DFT results

Compound; Symmetry; Case; Method; Remark; Theoretical bandgap energy [eV]; expt.
ordered Ga0.5Al0.5N; Cm; under uniaxial strain of +0.5% in the [010] direction; HSE06@PBE; -; 4.28; -
rock-salt lithium chloride; Fm-3m; -; PBE; -; 6.26; band gap = 9.33 eV
zinc-blende beryllium sulphide; -; +1.5% strain along [001], no Poisson relaxation; GW (G₀W₀@PBE); -; 4.55; unstrained BeS (F-43m): band gap = 5.5 eV
Nb2Pt2S4Te3Se; -; two-dimensional (2D) nanosheet; WC; -; 0.00; -
HfNb2CN2; P3m1; (11-20) biaxial strain, ε = -1%; PBE; -; 0.00; -
TiSn3Te8; R-3m; -; WC; -; 0.00; -
Zn3S2Se; Imm2; (010) biaxial strain, ε = -3%; PBE0@PBE; -; 3.61; -
BAl3N4; P3m1; -; GW (G₀W₀@PBE); -; 5.69; -
CdZn6O7; Imm2; -; LDA; -; 0.61; -
GeSb2Se4; -; two-dimensional (2D) nanosheet; HSE06; -; 0.42; -
ScLuO3; P3m1; at p = 10 GPa; GW (G₀W₀@PBE); doubtful: the result may have an error that comes from the set-up or the analysis; 4.05; -
Bi2Te2S; -; sheet; HSE06; -; 1.48; -